DFT results

According to r2SCAN on HSE06 geometries, Ga on Mg's site next to Li on Mg's site in MgO [Fm-3m] (charge +1, spin 1/2, about Cs symmetry, nucleus: O with 6 Mg at 2.07 to 2.13 Å, 2.94 Å from the atom with the most spin, mean of 2 alike) (remark: HSE06, which gave the structure, may spread the hole too far; in a test radical the isotropic part was over 25% off the all-electron value) has an isotropic part of the ¹⁷O hyperfine tensor of -3.00 MHz and an axial component of the ¹⁷O hyperfine tensor, (A∥ − A_iso)/2 of -5.35 MHz.
At the DD-PBE0 on r2SCAN geometries level, a single W interstitial in borosilicate glass containing four B per 15 Si atoms (Fermi level at mid-gap) (remark: not checked against measurements; the glass is a bond-switching model; no lower charge was tried) shows a q of the most stable charge state of 2 e.